Simulation summary

When WFe4Zn in F-43m is calculated with DFT-r2SCAN, the magnetization M is 1.3 Bohr magnetons per atom.

We ran DFT-r2SCAN on ZrTi2Au in Ama2 and found that its magnetization M is 0.0 Bohr magnetons per atom.

We ran r2SCAN+U on LiY2MoO6 in P21/c and found that its magnetization M is 0.0 Bohr magnetons per atom.

We ran r2SCAN+rVV10 on AgH2Cl4 in P-1 and found that its magnetization M is 0.0 Bohr magnetons per atom.

We ran DFT-r2SCAN on MgCrN2 in Pna21 and found that its magnetization M is 0.5 Bohr magnetons per atom.

When TaFe3Ni12 in P4/mmm is calculated with DFT-r2SCAN, the magnetization M is 0.0 Bohr magnetons per atom.

When GdGaGe2O7 in P21/c is calculated with DFT-r2SCAN, the magnetization M is 0.6 Bohr magnetons per atom.

When KScPuCl6 in P-31c is calculated with r2SCAN+rVV10, the magnetization M is 0.7 Bohr magnetons per atom.

When Ni3Rh2Pt3 in Immm is calculated with DFT-r2SCAN, the magnetization M is 0.7 Bohr magnetons per atom.

We ran DFT-r2SCAN on YSc2S in R3m and found that its magnetization M is 0.3 Bohr magnetons per atom.

We ran r2SCAN+U on K2Fe(PO4)2 in P-3 and found that its magnetization M is 0.0 Bohr magnetons per atom.

We ran r2SCAN+rVV10 on GdInCl6 in C2 and found that its magnetization M is 0.9 Bohr magnetons per atom.